Simulation summary

r²SCAN run on zinc-blende GaAs (space group F-43m), interstitial N, charge -1 finished: distance from N to As (the nearest As) = 1.84 Å, distance from N to Ga (the nearest Ga) = 1.87 Å, distance from N to Ga (the 2nd nearest Ga) = 1.91 Å